Calculated properties

With SCAN+rVV10, we obtain for the (11-20) surface of In4P3Sb [R3m] (8.5 Å film) a calculated direct band gap of 1.240 eV.

With r2SCAN meta-GGA, we obtain for LaCoBC [Cc] a calculated band gap E$_{g}$ of 0.00 eV.